{"formula": "reconstructed hydroxylated hexagonal La2O3(0001) with OH groups after adsorption of 6.7 HF/nm²", "case": "reaction HF(g) → HF(surface, split or whole), 1.20 nm² surface cell", "xc": "RPBE//r2SCAN+rVV10", "remark": "not checked against measurements; a rebuilt layer, which a real surface needn't reach", "mean energy change of the reaction on going from zero to this coverage [eV]": -1.44, "mean differential reaction energy over the coverage step from 5.0 per nm² to this coverage [eV]": -1.32}
{"formula": "rearranged form of bare β-Ga2O3(010), after adsorbing 20.4 H per nm²", "case": "reaction 1/2 H2(g) → H(surface), 1.37 nm² cell", "xc": "HSE06//r2SCAN+rVV10", "remark": "not checked against measurements; a rebuilt layer, which a real surface needn't reach", "mean energy change of the reaction on going from zero to this coverage [eV]": -0.22, "mean differential reaction energy over the coverage step from 14.6 per nm² to this coverage [eV]": 0.19}
{"formula": "rearranged form of bare monoclinic HfO2(001), after replacing 5.7 O per nm² by 2 F each", "case": "reaction O(surface) + 2 HF(g) → 2 F(surface) + H2O(g), 1.05 nm² cell", "xc": "RPBE//r2SCAN+rVV10", "remark": "not checked against measurements", "mean energy change of the reaction on going from zero to this coverage [eV]": -1.77, "mean differential reaction energy over the coverage step from 2.8 per nm² to this coverage [eV]": -1.41}
{"formula": "initially bare wurtzite ZnO(10-10), after replacing 1.5 O per nm² by 2 Br each", "case": "reaction O(surface) + 2 HBr(g) → 2 Br(surface) + H2O(g), 1.34 nm² cell", "xc": "HSE06//r2SCAN+rVV10", "remark": "not checked against measurements", "mean energy change of the reaction on going from zero to this coverage [eV]": -2.52, "mean differential reaction energy over the coverage step from 0.7 per nm² to this coverage [eV]": -2.53}
{"formula": "H/Ni(111) with 9.6 H atoms nm⁻² adsorbed on the originally clean surface", "case": "reaction 1/2 H2(g) → H(surface), 0.62 nm² surface cell", "xc": "rev-vdW-DF2//r2SCAN+rVV10", "remark": "r2SCAN+rVV10 missed its lab check; its electronic state is in doubt", "mean energy change of the reaction on going from zero to this coverage [eV]": -0.56, "mean differential reaction energy over the coverage step from 6.4 per nm² to this coverage [eV]": -0.60}
{"formula": "F adsorbed on clean AlN(10-10), coverage 2.2 nm⁻²", "case": "reaction HF(g) → F(surface) + 1/2 H2(g), 0.93 nm² surface cell", "xc": "r2SCAN+rVV10", "remark": "not checked against measurements", "mean energy change of the reaction on going from zero to this coverage [eV]": -1.26}
{"formula": "I/Al(110) with 1.1 I atoms nm⁻² adsorbed on the originally clean surface", "case": "reaction 1/2 I2(g) → I(surface), 0.90 nm² surface cell", "xc": "r2SCAN+rVV10", "remark": "this method missed its lab check", "mean energy change of the reaction on going from zero to this coverage [eV]": -1.74}
{"formula": "H-covered amorphous InGaZnO4 (3.4 H/nm², initially bare)", "case": "reaction H(g) → H(surface), 1.16 nm² surface cell", "xc": "r2SCAN+rVV10", "remark": "not checked against measurements; a rebuilt layer, which a real surface needn't reach; one patch of a glass that a learned potential made", "mean energy change of the reaction on going from zero to this coverage [eV]": -3.17}
{"formula": "Cl/Pt(111) with 7.5 Cl atoms nm⁻² adsorbed on the originally clean surface", "case": "reaction 1/2 Cl2(g) → Cl(surface), 0.80 nm² surface cell", "xc": "r2SCAN+rVV10", "remark": "this method missed its lab check; r2SCAN+rVV10's magnetism here may be an artefact", "mean energy change of the reaction on going from zero to this coverage [eV]": -1.50, "mean differential reaction energy over the coverage step from 5.0 per nm² to this coverage [eV]": -1.33}
{"formula": "hydroxylated bixbyite Y2O3(111), with 3.1 bridging OH per nm², after replacing 2.1 OH per nm² by Cl", "case": "reaction OH(surface) + 1/2 Cl2(g) → Cl(surface) + 1/2 O2(g) + 1/2 H2(g), 1.94 nm² cell", "xc": "r2SCAN+rVV10", "remark": "not checked against measurements", "mean energy change of the reaction on going from zero to this coverage [eV]": 0.60}
{"formula": "clean p(2×2)-reconstructed Ge(100) surface with asymmetric (buckled) dimers after uptake of 0.8 O atoms/nm²", "case": "reaction H2O(g) → O(surface) + H2(g), 1.28 nm² surface cell", "xc": "RPBE//r2SCAN+rVV10", "remark": "r2SCAN+rVV10 missed its lab check on metals; a rebuilt layer, which a real surface needn't reach", "mean energy change of the reaction on going from zero to this coverage [eV]": 0.30}
{"formula": "amorphous Al2O3 with 5.4 HCl nm⁻² adsorbed on the clean surface", "case": "reaction HCl(g) → HCl(surface, split or whole), 1.11 nm² surface cell", "xc": "HSE06//r2SCAN+rVV10", "remark": "not checked against measurements; a rebuilt layer, which a real surface needn't reach; one patch of a glass that a learned potential made", "mean energy change of the reaction on going from zero to this coverage [eV]": -1.25, "mean differential reaction energy over the coverage step from 2.7 per nm² to this coverage [eV]": -0.71}
{"formula": "Cl/Mo(100) with 7.6 Cl atoms nm⁻² adsorbed on the originally clean surface", "case": "reaction Cl(g) → Cl(surface), 0.79 nm² surface cell", "xc": "RPBE//r2SCAN+rVV10", "remark": "r2SCAN+rVV10 missed its lab check; r2SCAN+rVV10's magnetism here may be an artefact", "mean energy change of the reaction on going from zero to this coverage [eV]": -3.87}
{"formula": "initially bare GaAs(110), after adsorbing 4.4 HF per nm²", "case": "reaction HF(g) → HF(surface, split or whole), 1.35 nm² cell", "xc": "RPA@PBEsol//r2SCAN+rVV10", "remark": "r2SCAN+rVV10 missed its lab check on metals", "mean energy change of the reaction on going from zero to this coverage [eV]": -0.92}
{"formula": "Cl/W(110) with 14.2 Cl atoms nm⁻² adsorbed on the originally clean surface", "case": "reaction 1/2 Cl2(g) → Cl(surface), 0.85 nm² surface cell", "xc": "r2SCAN+rVV10", "remark": "this method missed its lab check; a rebuilt layer, which a real surface needn't reach", "mean energy change of the reaction on going from zero to this coverage [eV]": -2.17, "mean differential reaction energy over the coverage step from 10.6 per nm² to this coverage [eV]": -0.73}
{"formula": "initially bare Si0.5Ge0.5(100), with buckled dimers (p(2×2)), after adsorbing 16.3 F per nm²", "case": "reaction 1/2 F2(g) → F(surface), 1.23 nm² surface cell", "xc": "RPBE//r2SCAN+rVV10", "remark": "r2SCAN+rVV10 missed its lab check on metals; a rebuilt layer, which a real surface needn't reach; one random arrangement of the alloy", "mean energy change of the reaction on going from zero to this coverage [eV]": -3.89, "mean differential reaction energy over the coverage step from 13.1 per nm² to this coverage [eV]": -3.78}